Task: estimate the SevenNet-0 (machine-learned potential) result for Ba4Zn2As2BiSb [Pm, No. 6].
Answer: formation energy from the elements -0.91 eV atom⁻¹